First-principles data

Task: estimate the r2SCAN+rVV10 result for a film of cubic Ir(110) on orthorhombic InS(100) (remark: this method failed a lab check: work of separation).
Answer: ideal work of separation 2.55 J/m^2